Simulation summary

According to PBE0-D3(BJ)/SMD//B3LYP-D4, the aqueous cleavage of the Si-H bond of Si(GeH3)(OH)2-H (a cluster model of SiGe) by OH⁻ (3 further explicit waters, etchant at 1 mol/L, an alternative to the lowest path found, associative path) (remark: this method missed its lab check) has a ΔG‡(25 °C, largest rise from reactants or any earlier minimum) of 53.6 kJ/mol.
At the r²SCAN+rVV10 level, the etch step (*O)3Si(CH3) + HF(g) → (*O)3SiF + CH4(g) (HF replacing CH3) on a-SiO2 (4.1 Si-CH3/nm²) (at the Si that starts bonded to O at 1.61, O at 1.64, O at 1.66 and C at 1.84 Å, whose 1.84 Å bond breaks, 1.45 nm² cell) (remark: may include the release of crowding strain; one patch of a glass that a learned potential made; one site of one small amorphous model) shows a vacuum-aligned highest occupied level of the product slab, free of gaseous products of -7.38 eV, a slab LUMO energy vs. vacuum after reaction, with any gas-phase product removed of -1.38 eV and an outward surface dipole change per cell from before to after the step, with any gas-phase product removed of -0.23 e Å.